Computed values

| formula | method | remark | result |
|---|---|---|---|
| the reaction [CH3][N]1[Si]2[N]([CH3])[C]12[CH3]* → cyclo[C(CH3)N(CH3)SiN(CH3)]* on Ru(10-11) | harmonic transition-state theory on r²SCAN+rVV10//rev-vdW-DF2 | the same calculation in rev-vdW-DF2 missed its lab check on barriers; a bond is so stretched that an adsorbate may be little more than its pieces; the barrier may be far too high, as the path may not begin at the reactant's lowest pose; further bonds break past the saddle | log10 kf(200 °C) in s⁻¹ 6.7; log10 kf(300 °C) in s⁻¹ 7.9; log10 kf(400 °C) in s⁻¹ 8.8 |
| cyclo[C(CH2CH2)CHCHCHCH]* + O* → cyclo[C(CHCH2)CHCHCHCH]* + OH* on Mo(110) | harmonic transition-state theory on optB88-vdW//rev-vdW-DF2 | the same calculation in rev-vdW-DF2 missed its lab check on barriers | 200 °C forward rate constant per site at unit coverages, log10(k/s⁻¹) 1.7; 300 °C forward rate constant per site at unit coverages, log10(k/s⁻¹) 3.8; 400 °C forward rate constant per site at unit coverages, log10(k/s⁻¹) 5.2; log10(k_rev/s⁻¹) at 300 °C, per site at unit coverages 5.9 |